DFT results

ThLi2Rb2Te4 [C2/m]
functional: r²SCAN+rVV10
pressure coefficient of the band gap dE_g/dP: -61.8 meV/GPa
calculated slope of Eg versus the natural logarithm of volume: 1.54 eV
calculated dE_g^dir/d ln V: 1.60 eV
modulus of hydrostatic compression: 24.9 GPa

Ba3FeB3O9 [R-3]
functional: r²SCAN+U
pressure coefficient of the band gap dE_g/dP: 13.2 meV/GPa
calculated slope of Eg versus the natural logarithm of volume: -1.20 eV
calculated dE_g^dir/d ln V: -1.20 eV
logarithmic derivative of the magnetic moment with respect to volume: 0.01
modulus of hydrostatic compression: 91.1 GPa